Calculated properties

[r²SCAN] AgS2 [Cc], As substituting for S (site 4 of 4), 1 in 24: unit-cell parameter a = 6.338 angstrom, length of lattice vector b = 11.19 angstrom, cell parameter along the c axis = 7.890 angstrom, mean nearest-neighbor distance d_NN of the dopant site = 2.282 angstrom, relative change in volume per atom = 0.563 %
[HISS] rhombohedral Sc4Pd2CuGa [R-3m], germanium on the gallium site, substitution level 1/4: density of states N(E) averaged over approximately E_F ± 0.4 eV = 0.472 states/eV per atom
[r²SCAN] tetragonal CrCo4(001) [I4/m], 6.9 Å thick layer (remark: doubtful: the cells may be in different spin or electronic states, so their differences needn't come from the stated change): net magnetization = 1.83 μB per atom
[MS-B86bl] cubic Sr4CaB3N6 [Im-3m], carbon on the nitrogen site, substitution level 1/12 (remark: doubtful: it includes the strain energy of another functional's geometry): substitution energy E_sub = 0.86 eV